Simulation summary

According to r2SCAN, an O atom (bonded to 1 In and 2 Ga; 3.91 Å from the defect) at an O vacancy holding one H (charge +1; as H on metal; the missing O was bonded to 2 In and 1 Ga; nearest metals Ga at 1.5 Å, In at 2.2 Å, In at 2.7 Å, Ga at 3.5 Å and Ga at 3.6 Å) in amorphous InGaZnO4 (cooled at 270 K/ps) (remark: such values missed their lab check; a learned potential made the glass) has a quadrupole coupling C_Q of ¹⁷O of 4.14 MHz and a field-gradient asymmetry η of 0.16.